Calculated properties

| compound | space group | case | theory | remark | result |
|---|---|---|---|---|---|
| tetragonal BaZnGa2Al intermetallic | No. 119 | uniaxial [001] strain of +2% | DFT-LDA | - | electronic density of states near the Fermi level (within about 0.2 eV) 0.302 states/eV per atom; strain-induced change in total energy 1.787 meV per atom; σ (uniaxial, tension positive) 1.403 GPa |
| triclinic BaB2SiTe6 | No. 1 | - | optB86b-vdW | doubtful | electron effective mass 0.53 m₀ |
| Ba4Pd4Te3Se | Imm2 | +2% biaxial strain in the (010) plane | HSE | - | computed Eg 0.56 eV |
| hexagonal iridium boride (IrB3) | No. 187 | - | GGA-PBEsol | - | ρλ perpendicular to the c-axis 11.13 10⁻¹⁶ Ω m²; ρ0λ along c 3.783 10⁻¹⁶ Ω m² |
| Rb2Li2HfSe4 | C222 | - | evGW0@r2SCAN | - | computed Eg 4.56 eV |
| Y2Pt2Ag | Immm | on the lattice of Y2Pt2Cu | GGA-PBEsol | - | λe-ph 0.275; electron MFP at 300 K 7.786 nm |
| hexagonal BaMgCd intermetallic | No. 187 | - | BLYP | doubtful: it relaxed to a cell whose proportions differ from the given one's by over 8% | computed Eg 0.00 eV |
| γ-yttrium disilicate | - | - | HSE | - | computed lowest direct bandgap 6.795 eV |
| tetragonal gold gallium aluminum arsenide (AuGa2AlAs4) | No. 121 | - | GFN1-xTB (tight binding) | - | incompressibility 59 GPa |
| cubic TiPtCu4 intermetallic | No. 216 | strained +1.5% in shear between [110] and [001] | EAM (force field) | - | lowest zone-centre optic mode frequency (negative when imaginary) 46.43 cm-1 |
| triclinic Bi2Sb4O8Se | No. 2 | at the lattice parameters of Bi2Sb4O8S | DD-r2SCANH+SOC | - | computed Eg 2.94 eV |
| HfMoNiSi2 | I-4m2 | - | HSE | - | computed Eg 0.00 eV |